compound & symmetry & case & theory & remark & result \\
\hline
cubic HfGaIr$_{2}$ & Fm$\bar{3}$m & - & OFR2 & - & volume 15.5 Å³/atom \\
orthorhombic Hf$_{2}$TiCrN$_{4}$ & Imma & ordered Imma structure with 46% unlike-atom pairs & PBEsol & - & formation energy -1.56 eV/atom \\
Si3Ge7 & I-4m2 & +1.6% uniaxial strain along [100] & HSE06 & - & calculated smallest direct gap 0.770 eV; energy relative to the unstrained cell 2.322 meV/atom; uniaxial stress, positive in tension 2.137 GPa \\
tetragonal MnCo$_{2}$Fe$_{9}$ & P4/mmm & - & r2SCAN & doubtful: it relaxed to a cell whose proportions differ from the given one's by over 8% & elastic constant C44 48.77 GPa; largest spin moment on one atom 3.441 μB \\
Sr2MgHgAs4 & I-4m2 & - & AM05 & - & calculated band gap 0.00 eV \\
orthorhombic PtPd$_{7}$ & Cmmm & uniaxial [001] strain of -1.5% & PBEsol & - & volume 14.5 Å³/atom \\
orthorhombic WO$_{2}$ & Pbcn & - & SCAN+rVV10 & - & reflectance at 589 nm 25.81 %; refractive index at 589 nm 2.511; extinction coefficient at 589 nm 1.101; refractive index at 193 nm 1.849; extinction coefficient at 193 nm 1.116 \\
cubic VRe & Pm$\bar{3}$m & - & SOGGA & - & volume 13.5 Å³/atom \\